Tl2ReCl2Br4 in C2/m, (110) surface, 23.0 Å film by r2SCAN+rVV10 (remark: not the ground state) → calculated bandgap energy 1.28 eV
Zn2SiF8 in C2/m, (001) surface, 8.5 Å film by HISS → calculated bandgap energy 8.30 eV
In5ScN6 in Pmm2 by HSE06 → calculated bandgap energy 1.19 eV
Sc2Hf2Zr in R-3m, (10-11) surface, 8.2 Å film by HISS → calculated bandgap energy 0.00 eV
NbIrPb in F-43m, no. 216 by HSE06 → calculated bandgap energy 1.39 eV
Au2AlGaS4 in I222, no. 23 by DD-RSH-CAM → calculated bandgap energy 2.55 eV
MnNiSe2 in P-3m1, (10-10) surface, 6.3 Å film by PBEsol+DMFT → calculated bandgap energy 0.00 eV
ZrGaSe(100) in P4/nmm, no. 129, thickness t = 5.5 Å by HISS → calculated bandgap energy 0.00 eV
BaZn2Sb2 in P4/nmm, (100) surface, 10.1 Å film by HSE06 → calculated bandgap energy 0.00 eV
Zr2ZnN in Cmcm, no. 63 by HSE06 → calculated bandgap energy 0.00 eV
Hf2Pt2AlSb in I-42d, no. 122 by PBEsol → calculated bandgap energy 1.01 eV
IrBiS(100) in Pca21, no. 29, thickness t = 12.3 Å by HISS+SOC → calculated bandgap energy 0.84 eV